Simulation summary

r²SCAN+rVV10 predicts that the (011) Ba2GaSbS5 surface (Pnma) (outermost layer BaS, subsurface SbS2, from the bulk band edges) has an EA of 2.34 eV.
r²SCAN+U gives the (100) surface of MgW2O6 (Pmn21) (ending in 2 O over 2 W, from the bulk band edges) an EA of 4.09 eV.
HSE06 hybrid DFT gives the (012) strontium germanate surface (P21/c) (outermost layer O, subsurface 3 O, from the bulk band edges) an EA of 2.40 eV.
r²SCAN+rVV10 gives the (110) AgInTeSe surface (I212121) (outermost layer AgInSe2, subsurface AgInTe2, from the bulk band edges) an EA of 5.00 eV.
r2SCAN meta-GGA predicts that the (310) Cd2BeO3 surface (Cmc21) (outermost layer O, subsurface Cd, from the bulk band edges) has an EA of 4.42 eV.
r2SCAN meta-GGA gives the (010) La8Cu3O16 surface (P1) (outermost layer O, subsurface LaO, from the bulk band edges) an EA of 3.39 eV.
HSE06 hybrid DFT predicts that the (10-1) double perovskite Sr2InTaO6 surface (outermost layer O, subsurface O and O, from the bulk band edges) has an EA of 1.52 eV.
r2SCAN meta-GGA gives the (110) GdAG surface (Ia-3d) (outermost layer half a plane of Al, subsurface O, from the bulk band edges) an EA of 2.39 eV.
r²SCAN+rVV10 gives the (100) C4H16I4N2O2Pb surface (P21/c) (outermost layer OH, subsurface H, H and H, from the bulk band edges) an EA of 3.39 eV.
HSE06 hybrid DFT predicts that the (100) BaCuV2O7 surface (Pnma) (outermost layer Ba, subsurface 2 O, from the bulk band edges) has an EA of 2.02 eV.
r2SCAN meta-GGA predicts that the (10-10) InSiO3 surface (P-31m) (outermost layer 2 O, subsurface Si, from the bulk band edges) has an EA of 4.21 eV.
HSE06 hybrid DFT gives the (20-1) BiIn2GaS6 surface (P21/m) (outermost layer S, subsurface BiS, from the bulk band edges) an EA of 3.87 eV.
HSE06 hybrid DFT predicts that the (12-1) surface of LiYSiO4 (P21/c) (ending in Li over O, O, 2 O, 2 O, O, O and LiY2Si2, from the bulk band edges) has an EA of 0.65 eV.
r²SCAN+rVV10 gives the (103) Ge4SeS3 surface (Pm) (outermost layer Ge, subsurface half a plane of S, GeSe (out of GeSeS) and Ge, from the bulk band edges) an EA of 3.97 eV.
r²SCAN+rVV10 predicts that the (10-13) BiSiTe3 surface (P-31m) (outermost layer Te, subsurface Te, half a plane of Si2Te2, Bi, Te and Te, from the bulk band edges) has an EA of 4.10 eV.
r2SCAN meta-GGA gives the (001) RuSbTe surface (P21) (outermost layer Te, subsurface Sb, from the bulk band edges) an EA of 3.83 eV.
HSE06 hybrid DFT predicts that the (010) Zn2SiO5 surface (Imm2) (outermost layer 2 O, subsurface 2 Zn, from the bulk band edges) has an EA of 3.83 eV.
HSE06 hybrid DFT gives the (111) Ba2MgUO6 surface (Fm-3m) (outermost layer half a plane of Mg, subsurface BaO3, from the bulk band edges) an EA of 1.34 eV.
HSE06 hybrid DFT gives the (11-20) surface of Mg2ScTaO6 (R3) (ending in O over 2 O, from the bulk band edges) an EA of 1.95 eV.
HSE06 hybrid DFT predicts that the (001) surface of BiS2 (C2/m) (ending in S over S and Bi, from the bulk band edges) has an EA of 4.45 eV.
r²SCAN+rVV10 gives the (0001) WMo2Se2S4 surface (P3m1) (outermost layer S, subsurface W, S and S, from the bulk band edges) an EA of 4.62 eV.
HSE06 hybrid DFT predicts that the (001) Sr2Ga2S5 surface (Pbca) (outermost layer S, subsurface Sr, from the bulk band edges) has an EA of 1.80 eV.
r²SCAN+rVV10 gives the (001) GeAsP surface (P21) (outermost layer As, subsurface P, from the bulk band edges) an EA of 4.39 eV.
HSE06 hybrid DFT gives the (201) Ca2VO4 surface (Pbam) (outermost layer Ca, subsurface O, from the bulk band edges) an EA of 1.22 eV.